Computed values

Calculations on MgAgNiAl (space group F-43m) with PBEsol+DMFT yield a theoretical band gap of 0.00 eV. Calculations on monoclinic Ga1 Ge2 S4 Sc1 Se1 (space group #8) (constrained to the ScGe2SbSeS4 lattice) with GW (G0W0@r2SCAN) yield a theoretical band gap of 0.81 eV. Calculations on rhombohedral Cd1 In1 Sb1 Te1 (space group #160) with DFT-LDA (remark: doubtful: the gap is so narrow that the bands may be crossed or inverted) yield a theoretical band gap of 0.10 eV. With PBEsol+D3(BJ), we obtain for tetragonal B2 N1 P1 (space group #115) (+3% biaxial (110) strain at constant perpendicular cell length) a theoretical band gap of 1.01 eV. Calculations on orthorhombic C1 N2 V3 (space group #38) with PBEsol+DMFT yield a theoretical band gap of 0.00 eV. Calculations on BeZnO2 (space group I-42d) (+1% biaxial strain in the (100) plane) with optB88-vdW yield a theoretical band gap of 2.88 eV. Calculations on monoclinic ordered Sr0.2Ca0.8O (space group #12) with HSE06 hybrid DFT yield a theoretical band gap of 5.16 eV. With HSE06+D3(BJ), we obtain for monoclinic Se6 Sn2 Ti1 (space group #12) a theoretical band gap of 0.54 eV. With HSE06 hybrid DFT, we obtain for triclinic Cl6 Fe1 Li1 (space group #2) a theoretical band gap of 0.81 eV. With HSE06 hybrid DFT, we obtain for orthorhombic Ni1 Pt5 (space group #38) a theoretical band gap of 0.00 eV. Calculations on tetragonal ordered Zn0.5Cd0.5Te (space group #115) (periodic 4/4 multilayer) with rVV10 yield a theoretical band gap of 0.61 eV. With HSE06 hybrid DFT, we obtain for cubic K1 N2 P1 (space group #227) a theoretical band gap of 3.89 eV. With HISS, we obtain for InGaSn2 (space group P4/mmm) a theoretical band gap of 0.00 eV. With r2SCAN+SOC, we obtain for kesterite Ag2ZnSnTe4 ((001)-plane biaxial strain: +0.75%) a theoretical band gap of 0.22 eV. With AM05, we obtain for orthorhombic Mo5 Ta3 (space group #38) a theoretical band gap of 0.00 eV. With optB88-vdW, we obtain for rhombohedral zinc silicon nitride (ZnSiN2) (space group #166) (ε_[0001] = +1%, uniaxial) a theoretical band gap of 2.45 eV.